DFT results

HSE06 ΔSCF on r2SCAN geometries run on amorphous In-Zn oxide (In:Zn = 1:2), Zn atom (neighbours O at 1.99, 2.08, 2.11 and 2.20 Å; H at 1.62 Å; nearest metal Zn at 3.05 Å; 1.62 Å from the defect) at an O vacancy holding two H (charge 0; as two H on metals; the missing O was bonded to 1 In and 3 Zn; nearest metals Zn at 1.8 Å, In at 1.8 Å, Zn at 2.2 Å, Zn at 2.7 Å and In at 3.2 Å) (remark: not checked against measurements; a learned potential made the glass) finished: EB(Zn 2p) − ⟨EB(Zn 2p, defect-free film)⟩ = -0.04 eV
LAK ΔSCF on r2SCAN geometries run on amorphous In-Zn mixed oxide with a molar In-to-Zn ratio of 1:5, Zn atom (neighbours O at 1.90, 1.90 and 1.91 Å; nearest metal Zn at 2.74 Å; 2.08 Å from the defect) at an O vacancy (charge +2; the missing O was bonded to 4 Zn; nearest metals Zn at 2.0 Å, Zn at 2.1 Å, Zn at 2.3 Å, Zn at 2.5 Å and Zn at 3.3 Å) (remark: not checked against measurements; a learned potential made the glass; includes a lasting rearrangement of the glass; without the cell's charged background, about 0.2 eV higher per unit of positive charge) finished: EB(Zn 2p) − ⟨EB(Zn 2p, defect-free film)⟩ = 0.94 eV
HSE06 ΔSCF on r2SCAN geometries run on amorphous Ga-Zn mixed oxide with a molar Ga-to-Zn ratio of 1:2, Zn atom (with a share of the trapped electrons; neighbours O at 1.97, 2.09 and 2.10 Å; nearest metal Zn at 2.43 Å; 1.48 Å from the defect) at an O vacancy with one H 2.6 Å away (charge -1; as H on metal; the missing O was bonded to 4 Zn; the metals nearest to the vacant site are Zn at 1.5 Å, Zn at 1.6 Å, Zn at 1.8 Å, Zn at 2.1 Å and Zn at 3.5 Å) (remark: not checked against measurements; a learned potential made the glass; metals trap two of the electrons, and in HSE06 such forms are almost never as stable as charge +1; without the cell's charged background, about 0.2 eV higher per unit of positive charge) finished: EB(Zn 2p) − ⟨EB(Zn 2p, defect-free film)⟩ = 0.01 eV
LAK ΔSCF on r2SCAN geometries run on amorphous In-Ga-Zn oxide (In:Ga:Zn = 1:2:1), Zn atom (neighbours O at 1.96, 2.03, 2.09 and 2.17 Å; nearest metal Ga at 2.93 Å), defect-free, quenched sample 5 (remark: not checked against measurements; a learned potential made the glass) finished: EB(Zn 2p) − ⟨EB(Zn 2p, defect-free film)⟩ = 0.63 eV
HSE06 ΔSCF on r2SCAN geometries run on amorphous indium gallium zinc oxide with an atomic ratio of In:Ga:Zn = 1:3:2, Zn atom (neighbours O at 1.90, 1.95, 1.96 and 2.05 Å; nearest metal Ga at 2.79 Å; 2.31 Å from the defect) at an O vacancy (charge +2; the missing O was bonded to 1 In, 2 Ga and 1 Zn; nearest metals In at 2.1 Å, Zn at 2.3 Å, Ga at 2.4 Å, Ga at 2.4 Å and In at 2.8 Å) (remark: not checked against measurements; a learned potential made the glass; without the cell's charged background, about 0.2 eV higher per unit of positive charge) finished: EB(Zn 2p) − ⟨EB(Zn 2p, defect-free film)⟩ = 0.01 eV